Simulation summary

Ag4ZnMgSi2S8 in Amm2, no. 38 was studied in BLYP (remark: doubtful), where its hole mass (harmonic mean over directions) equals 1.072 m_e.
Within BEEF-vdW, Tl5Br4I in I4/mmm, no. 139 is found to have a hole mass (harmonic mean over directions) of 0.402 m_e.
Al4GaIn3Sb8 in Pm, no. 6 was studied in DFT-PBEsol (remark: doubtful: the gap is so narrow that the bands may be inverted), where its hole mass (harmonic mean over directions) equals 0.076 m_e.
TlAsS2 in P-1, no. 2 was studied in GLLB-SC, where its hole mass (harmonic mean over directions) equals 0.599 m_e.
Within rev-vdW-DF2, Ag4Ca4Te4I3Cl in Cm, no. 8 is found to have a hole mass (harmonic mean over directions) of 0.513 m_e.
Within DFT-r2SCAN, GaAgMg2SeS3 in Cm, no. 8 is found to have a hole mass (harmonic mean over directions) of 2.261 m_e, a median energy of the optical transitions of 6.771 eV and an energy of mixing from Mg2AgGaS4 and Mg2AgGaSe4 in the I-42m structure of 3.649 meV/atom.
Within DFT (LDA), an isolated sheet of AlOCl in Pca21, no. 29 (2-layer slab) is found to have a hole mass (harmonic mean over directions) of 1.347 m_e.
Within SCAN+rVV10, CdNa2Br2Cl2 in Cmmm, no. 65 (remark: doubtful) is found to have a hole mass (harmonic mean over directions) of 1.108 m_e.